At the HSE06 + spin-orbit coupling level, SrAu2SnSe4 (I222) shows a undoped Seebeck coefficient (600 K) of -53 μV/K.
According to HSE06 + spin-orbit coupling, Bi2Ge2Se5 (P-3m1) has a undoped Seebeck coefficient (a, 600 K) of 3 μV/K and a undoped Seebeck coefficient (a, 900 K) of 8 μV/K.
According to r2SCAN + spin-orbit coupling, orthorhombic ZrS3 (Cmcm) (remark: The undoped crystal's own electrons and holes change the coefficient by 10 μV/K or more up to 10¹⁸ per cm³ at 900 K, and the second set's often at heavier doping and lower temperature too. Those values hang on the gap, and on giving electrons and holes the same relaxation time. r2SCAN usually makes a gap too narrow. HSE06 gives these bands a gap of 1.82 eV) has a undoped Seebeck coefficient (a, 600 K) of -564 μV/K, a undoped Seebeck coefficient (b, 600 K) of -837 μV/K and a undoped Seebeck coefficient (c, 600 K) of -469 μV/K.
According to HSE06 + spin-orbit coupling, monoclinic AgCuZrTe3 (C2/m) has a undoped Seebeck coefficient (best conducting, 900 K) of 8 μV/K.
At the r2SCAN + spin-orbit coupling level, CdO (P3m1) (remark: The undoped crystal's own electrons and holes change the coefficient by 10 μV/K or more up to 10¹⁹ per cm³ at 300 K, up to 10²⁰ at 600 K and up to 10²⁰ at 900 K, and the second set's often at heavier doping and lower temperature too. Those values, of which some even have their sign reversed, hang on the gap, and on giving electrons and holes the same relaxation time. r2SCAN usually makes a gap too narrow. HSE06 gives these bands a gap of 1.04 eV) shows a undoped Seebeck coefficient (c, 900 K) of -126 μV/K.
According to r2SCAN + spin-orbit coupling, Mo2Se3S (P-6m2) (remark: The undoped crystal's own electrons and holes change the coefficient by 10 μV/K or more up to 10¹⁹ per cm³ at 600 K and up to 10¹⁹ at 900 K, and the second set's often at heavier doping and lower temperature too. Those values, of which some even have their sign reversed, hang on the gap, and on giving electrons and holes the same relaxation time. r2SCAN usually makes a gap too narrow) has a undoped Seebeck coefficient (c, 300 K) of 874 μV/K and a undoped Seebeck coefficient (c, 600 K) of 565 μV/K.
According to r2SCAN + spin-orbit coupling, monoclinic Co2PdNb4Se12 (C2/m) (remark: The undoped crystal's own electrons and holes change the coefficient by 10 μV/K or more up to 10²⁰ per cm³ at 300 K, up to 10²¹ at 600 K and up to 10²¹ at 900 K, and the second set's often at heavier doping and lower temperature too. Those values, of which some even have their sign reversed, hang on the overlap, and on giving electrons and holes the same relaxation time. r2SCAN can close a real gap) has a undoped Seebeck coefficient (best conducting, 900 K) of -14 μV/K, a undoped Seebeck coefficient (second, 300 K) of -16 μV/K, a undoped Seebeck coefficient (second, 600 K) of 22 μV/K and a undoped Seebeck coefficient (second, 900 K) of 55 μV/K.
At the HSE06 + spin-orbit coupling level, Ba3Ge2N2 (P21/m) shows a undoped Seebeck coefficient (300 K) of -5 μV/K.